Calculated properties

Crystal & Case & Method & Remark & Minimum E$_{seg}$ with respect to an equivalent bulk CoSi$_{2}$ site (negative if bound) [eV] \\
\hline
Ru substituting for Co at the Σ9 (221)[1-10] symmetric tilt grain boundary in fluorite CoSi2 & 0.79 solute atoms per nm² & RPBE & not checked against measurements & -0.66 \\